{"formula": "aluminum nitride", "case": "hydrogen–germanium defect pair (H_i–Ge_Al), charge +1, spin 1/2, about Cs symmetry, nucleus: N with 4 Al at 1.87 to 1.90 Å, 2.32 Å from the atom with the most spin", "xc": "r2SCAN on HSE06 geometries", "remark": "this charge is never the stable one; in a test radical the isotropic part was over 25% off the all-electron value", "¹⁴N Fermi contact hyperfine constant [MHz]": 10.1, "dipolar hyperfine coupling T of ¹⁴N (A∥ = A_iso + 2T) [MHz]": 3.26}